- the reaction SiCl* + H* → HCl* + Si* on Si-terminated ZrSi2(021) (axes c < a < b): rev-vdW-DF2 transition-state Si–Cl bond length for the bond being broken 2.64 Å, Cl-H bond length in the transition state (forming bond) 1.49 Å, TS imaginary mode frequency with a frozen slab (absolute value) 404 cm⁻¹, transition-state net Bader charge of the adsorbate -0.30 e, zero-point energy correction to the forward activation energy -0.09 eV